Calculated properties

- K2NiF4-type CdCs2Cl4 in I4/mmm, No. 139, substitutional sulfur impurity at the chlorine site (S_Cl): DFT (r2SCAN) emission linewidth at RT 0.50 eV, defect electron-phonon coupling strength (Huang-Rhys S) 44.3
- orthorhombic antiperovskite Ca3PN, substitutional carbon impurity at the nitrogen site (C_N): r2SCAN+rVV10 emission linewidth at RT 0.36 eV, defect electron-phonon coupling strength (Huang-Rhys S) 9.9
- ThPbI6 in P-31c, No. 163, substitutional thallium impurity at the lead site (Tl_Pb): r2SCAN+rVV10 emission linewidth at RT 0.37 eV, defect electron-phonon coupling strength (Huang-Rhys S) 38.3
- Sn2TlI5 in I4/mcm, No. 140, substitutional indium impurity at the tin site (In_Sn): r2SCAN+rVV10 emission linewidth at RT 0.40 eV, defect electron-phonon coupling strength (Huang-Rhys S) 49.8
- KLuS2 in R-3m, P on S's site: r2SCAN+rVV10 emission linewidth at RT 0.39 eV, defect electron-phonon coupling strength (Huang-Rhys S) 21.0
- TlSn2Cl5 in I4/mcm, In on Sn's site: r2SCAN+rVV10 emission linewidth at RT 0.61 eV, defect electron-phonon coupling strength (Huang-Rhys S) 69.3
- LuLi3I6 in C2, No. 5, substitutional tellurium impurity at the iodine site (Te_I): r2SCAN+rVV10 emission linewidth at RT 0.51 eV, defect electron-phonon coupling strength (Huang-Rhys S) 40.0